First-principles data

formula & symmetry & functional & remark & energy of mixing ΔE$_{mix}$ (reference states: SrAuSb and CaAuSb, both in space group P$\bar{6}$m2) [meV per atom] \\
\hline
ordered Sr$_{0.5}$Ca$_{0.5}$AuSb & No. 8 & r2SCAN+SOC & doubtful: the cell and its end members may not have kept one structure & 7.143 \\